Formula  Symmetry  Case  experimental value  Functional  Remark  Result
NbCoTe2  -  substitutional Ni impurity at the Co site in a sheet, on 1 of 8 sublattice sites  -  DFT-r2SCAN  -  work function φ 4.52 eV
Si3CGe2  I-4m2, #119  -  -  DFT-PBEsol  -  density of states within about 0.4 eV of the Fermi energy 0.135 states/eV per atom
InN  F-43m, #216  (110) face, 8.8 Å thin film  InN (P63mc): electron affinity 5.8 eV (approximate value)  DFT-PBEsol  -  EA 4.80 eV
NiPS3  C2/m, #12  free-standing 2D crystal, 1L  -  r2SCAN+rVV10  not the ground state  largest atomic spin magnetic moment 1.375 μB
CrSnO4  Cmmm  -  -  PET-OMat-S (machine-learned potential)  -  volume per atom 11.3 A^3/atom
Ba2PbAs2O8  P1  -  -  DFT-PBE  doubtful: it includes the strain energy of another functional's geometry  formation energy -1.92 eV per atom
IrPtGe2  Pmc21, #26  (010) face, 6.3 Å thin film  -  PET-MAD-S 1.6 (machine-learned potential)  -  γ_surf 1.76 J/m^2
C1b NiMnSb  -  (110) face, 8.2 Å thin film  -  DFT-PBEsol  -  γ_surf 1.44 J/m^2